Formula  Case  Method  Remark  Result
low-density a-InGaZnO4 model with ρ = 4.75 g·cm⁻³  O atom (bonded to 2 Ga and 1 Zn; 2.56 Å from the defect) at an O vacancy (charge +2; the missing O was bonded to 1 In, 1 Ga and 1 Zn; nearest metals In at 2.3 Å, Zn at 2.4 Å, Ga at 2.7 Å, Zn at 2.9 Å and Zn at 3.5 Å)  r²SCAN  such values missed their lab check; a learned potential made the glass; includes a lasting rearrangement of the glass  ¹⁷O QCC (C_Q) 5.86 MHz; electric-field-gradient (EFG) asymmetry η 0.60
amorphous form of Ga2O3  O atom (bonded to 3 Ga; 2.78 Å from the defect) at an O vacancy holding one H (charge -1; as H on metal; the missing O was bonded to 4 Ga; nearest metals Ga at 1.9 Å, Ga at 2.1 Å, Ga at 2.2 Å, Ga at 2.3 Å and Ga at 3.2 Å)  LAK on r²SCAN geometries  such values missed their lab check; a learned potential made the glass; metals trap two of the electrons, and in HSE06 such forms are almost never as stable as charge +1  ¹⁷O QCC (C_Q) 3.70 MHz
amorphous oxide with a metal composition of In:Ga:Zn = 1:2:1  O atom (bonded to 2 In and 1 Ga; 3.44 Å from the defect) at interstitial H (charge -1; as H on metal; nearest metals In at 1.8 Å, In at 2.6 Å, In at 3.2 Å, In at 3.4 Å and Ga at 3.4 Å)  r²SCAN  such values missed their lab check; a learned potential made the glass; usually not the lowest form at this charge  ¹⁷O QCC (C_Q) 4.22 MHz; electric-field-gradient (EFG) asymmetry η 0.85
amorphous oxide with a metal composition of In:Ga:Zn = 3:2:1  O atom (bonded to 2 In, 1 Ga and 1 Zn at 1.99 to 2.26 Å), defect-free, quenched sample 1  r²SCAN  such values missed their lab check; a learned potential made the glass  ¹⁷O QCC (C_Q) 2.11 MHz; electric-field-gradient (EFG) asymmetry η 0.87
amorphous In2O3  O atom (bonded to 3 In at 2.06 to 2.08 Å), defect-free, quenched sample 2  LAK on r²SCAN geometries  such values missed their lab check; a learned potential made the glass  ¹⁷O QCC (C_Q) 4.55 MHz
amorphous gallium zinc oxide with an atomic Ga:Zn ratio of 5:1  O atom (bonded to 3 Ga; 3.97 Å from the defect) at interstitial H (charge -1; as H on metal; nearest metals Ga at 1.6 Å, Ga at 2.1 Å, Ga at 3.0 Å, Ga at 3.1 Å and Zn at 3.3 Å)  HSE06 on r²SCAN geometries  such values missed their lab check; a learned potential made the glass; usually not the lowest form at this charge; includes a lasting rearrangement of the glass  ¹⁷O QCC (C_Q) 3.31 MHz
amorphous oxide with a metal composition of In:Ga:Zn = 4:1:1  O atom (bonded to 2 In and 1 Ga; 2.80 Å from the defect) at an O vacancy (charge +2; the missing O was bonded to 4 In; nearest metals In at 2.3 Å, In at 2.3 Å, In at 2.5 Å, In at 2.6 Å and Ga at 3.7 Å)  r²SCAN  such values missed their lab check; a learned potential made the glass  ¹⁷O QCC (C_Q) 4.91 MHz; electric-field-gradient (EFG) asymmetry η 0.32
amorphous indium zinc oxide with an atomic In:Zn ratio of 1:1  O atom (bonded to 1 In and 4 Zn at 1.94 to 2.36 Å), defect-free, quenched sample 3  r²SCAN with semicore states  such values missed their lab check; a learned potential made the glass  ¹⁷O QCC (C_Q) 3.06 MHz
amorphous oxide with a metal composition of In:Ga:Zn = 2:3:1  O atom (bonded to 2 Ga; to 2 Ga and 1 Zn without the defect; 2.51 Å from the defect) at an O vacancy holding two H (charge 0; as two H on metals; the missing O was bonded to 1 In and 2 Ga; nearest metals Ga at 1.8 Å, In at 2.1 Å, Ga at 2.5 Å, Zn at 3.3 Å and Ga at 3.4 Å)  HSE06 on r²SCAN geometries  such values missed their lab check; a learned potential made the glass  ¹⁷O QCC (C_Q) 4.95 MHz
amorphous oxide with a metal composition of In:Ga:Zn = 4:2:3  O atom (bonded to 2 In and 2 Zn; 3.89 Å from the defect) at interstitial H (charge -1; as H on metal; nearest metals In at 2.0 Å, In at 2.0 Å, In at 2.3 Å, Zn at 3.0 Å and Zn at 3.0 Å)  HSE06 on r²SCAN geometries  such values missed their lab check; a learned potential made the glass; usually not the lowest form at this charge; includes a lasting rearrangement of the glass  ¹⁷O QCC (C_Q) -1.72 MHz
amorphous oxide with a metal composition of In:Ga:Zn = 1:1:2  O atom (bonded to 3 Zn at 1.88 to 1.91 Å), defect-free, quenched sample 2  r²SCAN with semicore states  such values missed their lab check; a learned potential made the glass  ¹⁷O QCC (C_Q) 4.75 MHz
amorphous oxide with a metal composition of In:Ga:Zn = 1:4:1  O atom (bonded to 2 Ga and 1 Zn; 3.70 Å from the defect) at interstitial H (charge +1; as a hydroxyl; nearest metals Ga at 2.5 Å, Zn at 2.5 Å, In at 3.0 Å, Ga at 3.4 Å and In at 3.4 Å)  r²SCAN  such values missed their lab check; a learned potential made the glass  ¹⁷O QCC (C_Q) 4.90 MHz; electric-field-gradient (EFG) asymmetry η 0.29
amorphous gallium zinc oxide with an atomic Ga:Zn ratio of 1:2  O atom (bonded to 2 Ga and 2 Zn; 2.93 Å from the defect) at an O vacancy holding one H (charge +1; as H on metal; the missing O was bonded to 2 Ga and 2 Zn; nearest metals Ga at 1.7 Å, Zn at 2.5 Å, Zn at 2.7 Å, Zn at 3.4 Å and Ga at 3.6 Å)  HSE06 on r²SCAN geometries  such values missed their lab check; a learned potential made the glass; includes a lasting rearrangement of the glass  ¹⁷O QCC (C_Q) 2.84 MHz
amorphous In-Ga-Zn oxide (In:Ga:Zn = 2:1:2)  O atom (bonded to 1 In, 1 Ga and 2 Zn at 1.89 to 2.19 Å), defect-free, quenched sample 4  LAK on r²SCAN geometries  such values missed their lab check; a learned potential made the glass  ¹⁷O QCC (C_Q) 3.12 MHz
amorphous In-Ga-Zn oxide (In:Ga:Zn = 2:1:1)  O atom (bonded to 4 In; 3.77 Å from the defect) at interstitial H (charge +1; as a hydroxyl; nearest metals Zn at 2.4 Å, Ga at 2.5 Å, In at 2.6 Å, In at 2.7 Å and In at 2.7 Å)  LAK on r²SCAN geometries  such values missed their lab check; a learned potential made the glass  ¹⁷O QCC (C_Q) -2.49 MHz
amorphous oxide with a metal composition of In:Ga:Zn = 1:3:2  O atom (bonded to 2 Ga and 1 Zn; 2.63 Å from the defect) at an O vacancy holding one H (charge +1; as H on metal; the missing O was bonded to 2 Ga and 1 Zn; nearest metals Ga at 1.7 Å, Zn at 1.9 Å, Ga at 2.1 Å, Ga at 2.9 Å and In at 3.5 Å)  LAK on r²SCAN geometries  such values missed their lab check; a learned potential made the glass  ¹⁷O QCC (C_Q) 4.29 MHz
amorphous In-Ga oxide (In:Ga = 3:1)  O atom (bonded to 2 In and 1 Ga; 3.11 Å from the defect) at an O vacancy holding one H (charge -1; as H on metal; the missing O was bonded to 4 In; nearest metals Ga at 1.6 Å, In at 2.2 Å, In at 2.3 Å, In at 2.6 Å and In at 3.7 Å)  LAK on r²SCAN geometries  such values missed their lab check; a learned potential made the glass; it may ionize in a larger cell; metals trap two of the electrons, and in HSE06 such forms are almost never as stable as charge +1  ¹⁷O QCC (C_Q) 4.82 MHz
amorphous oxide with a metal composition of In:Ga:Zn = 2:2:1  O atom (bonded to 2 Ga and 1 Zn; 3.50 Å from the defect) at interstitial H (charge -1; as a hydroxyl; nearest metals Zn at 2.5 Å, In at 2.7 Å, In at 2.8 Å, Ga at 2.9 Å and Zn at 2.9 Å)  HSE06 on r²SCAN geometries  such values missed their lab check; a learned potential made the glass; it may ionize in a larger cell; metals trap two of the electrons, and in HSE06 such forms are almost never as stable as charge +1; includes a lasting rearrangement of the glass  ¹⁷O QCC (C_Q) 4.13 MHz
amorphous Ga-Zn oxide (Ga:Zn = 2:1)  O atom (bonded to 2 Ga and 2 Zn; 3.84 Å from the defect) at an O vacancy holding two H (charge +2; as one H on metal and a hydroxyl; the missing O was bonded to 3 Ga; nearest metals Ga at 1.6 Å, Ga at 2.0 Å, Ga at 2.3 Å, Zn at 3.1 Å and Ga at 3.2 Å)  r²SCAN  such values missed their lab check; a learned potential made the glass  ¹⁷O QCC (C_Q) -2.34 MHz; electric-field-gradient (EFG) asymmetry η 0.83
amorphous oxide with a metal composition of In:Ga:Zn = 10:1:1  O atom (bonded to 4 In; 3.31 Å from the defect) at interstitial H (charge -1; as a hydroxyl; nearest metals In at 2.6 Å, In at 2.6 Å, In at 2.8 Å, In at 2.9 Å and In at 3.0 Å)  r²SCAN  such values missed their lab check; a learned potential made the glass; it may ionize in a larger cell; metals trap two of the electrons, and in HSE06 such forms are almost never as stable as charge +1; includes a lasting rearrangement of the glass  ¹⁷O QCC (C_Q) -2.29 MHz; electric-field-gradient (EFG) asymmetry η 0.45
amorphous oxide with a metal composition of In:Ga:Zn = 5:1:3  O atom (bonded to 3 In and 1 Ga at 2.13 to 2.20 Å), defect-free, quenched sample 4  r²SCAN  such values missed their lab check; a learned potential made the glass  ¹⁷O QCC (C_Q) -1.79 MHz; electric-field-gradient (EFG) asymmetry η 0.29
amorphous oxide with a metal composition of In:Ga:Zn = 2:1:3  O atom (bonded to 1 In, 1 Ga and 2 Zn; 3.00 Å from the defect) at an O vacancy (charge 0; the missing O was bonded to 2 In, 1 Ga and 1 Zn; nearest metals Ga at 1.7 Å, In at 2.1 Å, In at 2.4 Å, Zn at 2.7 Å and Zn at 2.9 Å)  r²SCAN  such values missed their lab check; a learned potential made the glass; it may ionize in a larger cell  ¹⁷O QCC (C_Q) -1.64 MHz; electric-field-gradient (EFG) asymmetry η 0.28
amorphous indium gallium oxide with an atomic In:Ga ratio of 1:1  O atom (bonded to 2 In and 1 Ga; 3.19 Å from the defect) at an O vacancy (charge 0; the missing O was bonded to 1 In and 2 Ga; nearest metals Ga at 1.6 Å, In at 1.6 Å, Ga at 2.7 Å, Ga at 3.0 Å and In at 3.2 Å)  HSE06 on r²SCAN geometries  such values missed their lab check; a learned potential made the glass; the sign means little, as η is near 1  ¹⁷O QCC (C_Q) 4.43 MHz
amorphous oxide with a metal composition of In:Ga:Zn = 3:1:2  O atom (of a hydroxyl; neighbours Zn at 2.01 Å (which has 4 O), Ga at 2.04 Å (5 O), Zn at 2.23 Å (5 O); H at 0.987 Å; 0.99 Å from the defect) at interstitial H (charge +1; as a hydroxyl; nearest metals In at 2.5 Å, Zn at 2.5 Å, Zn at 2.5 Å, Ga at 2.7 Å and Ga at 3.0 Å)  HSE06 on r²SCAN geometries  such values missed their lab check; a learned potential made the glass  ¹⁷O QCC (C_Q) -4.99 MHz; electric-field-gradient (EFG) asymmetry η 0.69
amorphous In-Ga-Zn oxide (In:Ga:Zn = 5:1:6)  O atom (bonded to 3 In and 1 Zn; 3.83 Å from the defect) at interstitial H (charge +1; as a hydroxyl; nearest metals Zn at 2.2 Å, Zn at 2.3 Å, Zn at 2.4 Å, In at 2.8 Å and In at 2.9 Å)  HSE06 on r²SCAN geometries  such values missed their lab check; a learned potential made the glass  ¹⁷O QCC (C_Q) 1.84 MHz